Computed values

* CdCrSnS4 in Imma: r2SCAN net magnetization 0.18 T, P(EF) 29 %
* K4MnSc3Te8 in R-3m: r²SCAN+rVV10 net magnetization 0.093 T, P(EF) 81 %